Computed values

- Mg3WO6 in P21/c: r2SCAN (remark: has imaginary modes) high-frequency dielectric constant 4.11, refractive index n 2.03, optical anisotropy Δn 0.050, reflectivity below the band gap 0.115, electronic polarizability 12.4 Å³ per formula unit, max. polar LO freq. 824 cm⁻¹